First-principles data

formula  space group  system  theory  remark  result
LaCuOSe  P4/nmm  Se vacancy, in the growth that favours it most  r2SCAN with HSE06 band edges  further charges may be stable  defect formation energy at mid-gap 2.06 eV
rhombohedral Ba₂CaC₆O₆N₆  R3̄  small hole polaron  r²SCAN  -  polaron self-trapping energy 0.76 eV; height of the level above the top of the valence band 2.02 eV; lattice distortion energy 1.26 eV
rhombohedral Sc₃Rh₄Cu (0001)  R3̄m  terminated by a half layer of Cu, with Rh beneath  r²SCAN  -  specific surface energy 2.01 J/m²
monoclinic YGaO₃ (001)  C2/c  O-terminated, with O and O beneath, from the bulk band edges  HSE06  -  valence band maximum below the vacuum level 7.00 eV
Al2S3  I41/amd  (001) surface, ending in 2 S over 2 Al  r²SCAN  -  specific surface energy 0.29 J/m²
quartz (SiO₂)  P3₂21  point defect Nᵢ  r2SCAN with HSE06 band edges  further charges may be stable  charge-state transition level (+3/+2) under the CBM 7.14 eV; charge-state transition level (+2/+1) under the CBM 6.97 eV; charge-state transition level (+1/0) referenced to the VBM 2.21 eV; donor ionization energy (+1/0) 5.56 eV; acceptor ionization energy (0/-1) 4.73 eV; charge-state transition level (0/-1) under the CBM 3.05 eV
cubic ordered ZnSe₀.₂₅S₀.₇₅  P4̄3m  point defect F(Se)  HSE06  -  charge-state transition level (+1/-1) referenced to the VBM 2.45 eV; charge-state transition level (+1/-1) under the CBM 0.61 eV
HfGa2-type TiAl₂ (116)  -  TiAl₂-terminated, with TiAl₂ beneath  r²SCAN  -  specific surface energy 1.63 J/m²
rhombohedral BaAl₂Sb₂O₇  R32  point defect V(O), Wyckoff position 18f (-0.0, 0.59, 0.07)  r2SCAN with HSE06 band edges  -  number of unpaired spins in charge state +2 0.00; number of unpaired spins in charge state +1 1; number of unpaired spins in charge state 0 0.00; number of unpaired spins in charge state -1 1
monoclinic ZrO₂  -  Ca(Zr)-Ca(Zr) associate  PBE0  the host may rearrange around Ca_Zr–Ca_Zr(0); the host may rearrange around Ca_Zr(0)  binding energy for Ca(Zr) (q = 0) + Ca(Zr) (q = 0) → (Ca(Zr)-Ca(Zr)) (q = 0) (positive means attraction) 0.28 eV
hexagonal La₂O₃  -  N(O)-N(O) associate  HSE06  the host may rearrange around N_O–N_O(+8); N_O–N_O(+8) may not be converged; a level of N_O–N_O may be missing  metastable charge-state transition level (+8/+7) referenced to the VBM 1.24 eV; metastable charge-state transition level (+8/+7) under the CBM 4.07 eV
orthorhombic BaMn₃(PO₄)₃ (010)  Imma  terminated by a half layer of O, with a half layer of BaPO₂, a half layer of O and MnO₂ beneath  r²SCAN  -  directionally averaged tensile surface stress 1.3 N/m
orthorhombic Te₂SO₇ (100)  Pmn2₁  O-terminated, with Te beneath, from the bulk band edges  r2SCAN+rVV10  -  EA 3.05 eV
Ni0.5Mn0.5MoO4  P2/c  random alloy  r2SCAN+U  -  mixing enthalpy 3.7 meV/atom; symmetric Margules parameter W 0.089 eV per shared site; net spin magnetic moment per atom 0.00 μB per atom; ρ 5.45 g/cm^3; unit-cell volume increase over the Vegard value -0.2 %
Ba2SrSb2  P21/c  (010) surface, ending in Ba over Ba and Sr, from the bulk band edges  r2SCAN+rVV10  -  EA 1.31 eV
monoclinic MnTe₂S₆ (100)  C2/m  S-terminated, with Te beneath  r2SCAN+rVV10  -  calculated surface gap 0.14 eV
monoclinic Ga₂O₃  -  V(Ga)-Hᵢ associate  r²SCAN  the host may rearrange around v_Ga–H_i(+1); v_Ga–H_i can rearrange into a lower defect  charge-state transition level (+1/-1) referenced to the VBM 0.54 eV
t-Se  -  point defect Cuᵢ  r2SCAN+rVV10 with HSE06 band edges  -  charge-state transition level (+1/0) referenced to the VBM 0.81 eV; donor ionization energy (+1/0) 0.76 eV; acceptor ionization energy (0/-1) 1.05 eV; charge-state transition level (0/-1) under the CBM 0.52 eV; charge-state transition level (-1/-3) referenced to the VBM 1.50 eV; charge-state transition level (-1/-3) under the CBM 0.07 eV
tetragonal Cu₂FeSiSe₄ (001)  I4̄2m  terminated by a half layer of Cu, with 2 Se beneath, from the bulk band edges  r²SCAN  -  valence band maximum below the vacuum level 4.93 eV
bixbyite In₂O₃  -  Alᵢ migration, +3 charge state  HSE06  -  energy barrier for three-dimensional migration 1.75 eV
Zn3TeSe2  Cc  (101) surface, ending in Zn over ZnTeSe2  r2SCAN+rVV10  -  γ_avg 0.50 J/m²; average isotropic surface stress (positive = tensile) 0.3 N/m
tetragonal Sr₂TiO₃F₂  P4/nmm  point defect V(Sr), 2c position, (x, y, z) = (0.25, 0.25, 0.4), growth chemical potentials minimizing the defect's E_form  r2SCAN with HSE06 band edges  further charges may be stable  energy of formation for net charge -1 with the electron chemical potential at the VBM 2.69 eV; energy of formation for net charge -2 with the electron chemical potential at the VBM 3.75 eV
stannite-type Cu₂ZnSiS₄  -  point defect V(Cu)  HSE06  -  acceptor ionization energy (0/-1) 0.15 eV; charge-state transition level (0/-1) under the CBM 2.39 eV
triclinic C₂H₈Br₃CuNO (001)  P1̄  Br-terminated, with H and Cu beneath  r2SCAN+rVV10  -  local magnetic moment of the topmost Cu atoms 0.50 μB
orthorhombic Ba₂RhPdIn₆  Immm  -  r²SCAN  -  calculated band-gap energy 0.00 eV
monoclinic Ba₆InN  C2/m  -  r2SCAN+rVV10  -  saturation magnetisation μ_0M_s 0.069 T; spin polarization P at the Fermi energy 85 %
triclinic Cu₅Sc₅O₁₃  P1  neutral point defect V(Cu), Wyckoff position 1a at (0.75, 0.02, 0.44), Cu-rich limit  r²SCAN  -  E_f (unrelaxed) 2.60 eV; change in net magnetic moment 1 μB
Sr5V3O12F  P63/m  neutral O vacancy, site 12i at 0.09 0.34 0.57, O-rich  r²SCAN  -  E_form 5.38 eV
monoclinic Bi₂P₄O₁₃ (201̄)  C2/c  O-terminated, with O and 2 O beneath, from the bulk band edges  HSE06  -  EA 3.18 eV
orthorhombic Co₂AlB₂ (111)  Cmmm  B-terminated, with Co beneath  r²SCAN  -  directionally averaged tensile surface stress 5.0 N/m
tetragonal MgGa₂GeN₄  I4̄2m  point defect Zn(Ga), growth conditions most conducive to defect formation  r2SCAN with HSE06 band edges  further charges may be stable  defect formation energy at mid-gap 1.56 eV
heidornite (Na₂Ca₃B₅O₈(SO₄)₂(OH)₂Cl)  -  point defect V(Cl)  HSE06  -  charge-state transition level (+1/-1) referenced to the VBM 5.16 eV; charge-state transition level (+1/-1) under the CBM 2.35 eV